Crystal & Space group & Theory & Result \\
\hline
hexagonal ordered Ti$_2$CSe$_{0.5}$S$_{0.5}$ & P$\bar{6}$m2 & DFT (r2SCAN) & reflectivity at 450 nm 34 %; reflectivity at 550 nm 42 %; reflectivity at 633 nm 48 %; reflectivity at 650 nm 49 % \\
UFeH6 & C2/m & DFT (r2SCAN) & hole mass along the b-axis 4.1 m_0; hole effective mass at 2° from [101] 4.7 m_0; hole effective mass at 4° from [10$\bar{1}$] 49 m_0 \\